{"compound": "N_O-H complex near the a-Al2O3/a-InGaZnO4 interface", "system": "depth in a-InGaZnO4 = 0.6 Å, relative to interface 2", "method": "r2SCAN", "remark": "one site in one model; includes a wider rearrangement of the stack; not checked against measurements", "hydrogen binding energy with respect to interstitial H 4.7 Å into amorphous InGaZnO4 (positive = bound), Fermi level at the conduction-band minimum of amorphous InGaZnO4 [eV]": 1.02}